Computed values

r2SCAN run on Hf3Si in I4/mmm finished: a-axis length = 4.129 angstrom, lattice constant c = 9.141 angstrom